We ran r²SCAN on orthorhombic Li2Cu [Fmmm, no. 69] and found that its energy of formation is -0.02 eV/atom. We ran r²SCAN on trigonal BiSnTe4 [P-3m1, no. 164] and found that its net moment is 0.00 μB/atom. When monoclinic Na2HfO3 [C2/m, no. 12] is calculated with r²SCAN, the net moment is 0.00 μB/atom. We ran r2SCAN+rVV10 on CdPo [F-43m] and found that its net moment is 0.00 μB/atom.